First-principles data

Compound	Space group	Method	V/N [A^3/atom]
Sr4AgCu3	Pmm2	GGA-PBEsol	27.9